[r²SCAN] BeZn3O4(100) surface [Pmn21, No. 31], outermost layer ZnBeO2, subsurface O, from the bulk band edges: electron affinity χ = 4.48 eV
[r²SCAN] CaCuP2O7 [P21/c], (100) surface, ending in Ca over O, from the bulk band edges: electron affinity χ = 3.66 eV
[HSE] CoCs2O3(021) surface [Cmce, No. 64], outermost layer Cs, subsurface O (out of CoO), Cs, O, Co (out of CoO), O and 2 O, from the bulk band edges: electron affinity χ = 1.17 eV
[r2SCAN+U] CrSc2F8(010) surface [C2/m, No. 12], outermost layer 2 F, subsurface Sc2CrF4, from the bulk band edges: electron affinity χ = 2.90 eV
[HSE] Al2Cu2TeSe3(20-1) surface [C2, No. 5], outermost layer Cu, subsurface Se, from the bulk band edges: electron affinity χ = 3.62 eV
[r²SCAN] Ga8As7P(100) surface [F-43m, No. 216], outermost layer a half layer of Ga, subsurface As3P, from the bulk band edges: electron affinity χ = 3.72 eV
[HSE] Sm2O2Se [P-3m1], (0001) surface, ending in O over Sm, from the bulk band edges (remark: 4f levels left out): electron affinity χ = 1.90 eV
[r²SCAN] Sr3CoC3N3(10-10) surface [P63/m, No. 176], outermost layer N, subsurface Sr, from the bulk band edges: electron affinity χ = 1.26 eV
[r2SCAN+U] MoVFeO7(100) surface [P-1, No. 2], outermost layer O, subsurface O and Fe, from the bulk band edges: electron affinity χ = 5.31 eV
[r²SCAN] GdMoO4Cl [C2/m], (001) surface, ending in Cl over Gd, 2 O, O and Mo, from the bulk band edges: electron affinity χ = 5.65 eV
[r²SCAN] marcasite LiO2(001) surface, outermost layer a half layer of LiO2, subsurface LiO2, from the bulk band edges: electron affinity χ = 4.35 eV
[HSE] Zn2MgSe3(101) surface [Cc, No. 9], outermost layer Zn2MgSe3, subsurface Zn2MgSe3, from the bulk band edges: electron affinity χ = 3.64 eV
[r²SCAN] Na2H4Te2O7(010) surface [P-1, No. 2], outermost layer H, subsurface H, O, HO and H, from the bulk band edges: electron affinity χ = 1.08 eV
[HSE] AgY3O6(1-10) surface [P-1, No. 2], outermost layer O, subsurface O and O, from the bulk band edges: electron affinity χ = 4.69 eV
[HSE] AlGaSb2(100) surface [P-4m2, No. 115], outermost layer AlSb, subsurface GaSb, from the bulk band edges: electron affinity χ = 3.89 eV
[HSE] C10H4O4Pb(101) surface [P-1, No. 2], outermost layer O, subsurface O and C, from the bulk band edges: electron affinity χ = 3.50 eV
[HSE] Al4InAgTe8(001) surface [C2, No. 5], outermost layer Te, subsurface AgAl, from the bulk band edges: electron affinity χ = 4.97 eV
[HSE] Mg2SiO4(10-10) surface [P-3m1, No. 164], outermost layer O, subsurface 2 Mg, from the bulk band edges: electron affinity χ = 0.15 eV
[HSE] β-Ni2P2O7(110) surface, outermost layer 2 O, subsurface Ni, from the bulk band edges: electron affinity χ = 3.23 eV
[HSE] SnMn2S4(010) surface [Cmmm, No. 65], outermost layer SnS2, subsurface Mn2S2, from the bulk band edges: electron affinity χ = 4.65 eV
[HSE] GaRuF6 [R-3], (01-12) surface, ending in F over 2 F, from the bulk band edges: electron affinity χ = 6.51 eV
[r²SCAN] ullmannite-type IrSbSe(210) surface [P213, No. 198], outermost layer Sb, subsurface Ir, from the bulk band edges: electron affinity χ = 3.94 eV
[r²SCAN] ZrHfO4(001) surface [I41md, No. 109], outermost layer 2 O, subsurface HfZr, from the bulk band edges: electron affinity χ = 3.44 eV
[r²SCAN] CuCaP4O12(001) surface [C2/c, No. 15], outermost layer 2 O, subsurface O, from the bulk band edges: electron affinity χ = 7.02 eV